- Bi2 Ca2 Cs1 Rb1 (P4mm): DFT-PBEsol Voigt–Reuss–Hill shear modulus 8.95 GPa, aggregate Young's modulus Y (VRH) 22.89 GPa, elastic stiffness constant C11 35.14 GPa, elastic stiffness constant C12 5.45 GPa, elastic stiffness constant C13 11.88 GPa
- Ir7 Ni2 (P-31m): PET-OMat-S (machine-learned potential) formation enthalpy 0.04 eV atom⁻¹